Simulation summary

Within r2SCAN+rVV10, tricarbonyl(trimethylenemethane)ruthenium adsorbed on a full inhibitor layer of bis(dimethylamino)dimethylsilane (bound by SiMe2(NMe2)2 → SiC6H17N2* + ½ H2; 1.2 per nm²), less one molecule per cell, on clean Pt(111) (1.67 nm² periodic slab model) is found to have a shortest distance from the molecule's Ru to the surface's Pt of 2.57 Å, a shortest distance from the molecule's C to the surface's Pt of 2.01 Å, a height of the precursor's Ru above the undisturbed layer's top heavy atom of -2.8 Å and a net Bader charge of the adsorbed molecule of -0.09 e.